| Compound | System | Functional | Distance from Zn to P (the 4 nearest P) [Å] | Stretching force constant between Zn and P (the 4 nearest P) [eV/Å²] |
|---|---|---|---|---|
| zinc-blende aluminum monophosphide | Zn(Al) defect, defect charge of -1 | r2SCAN meta-GGA | 2.37 | 4.3 |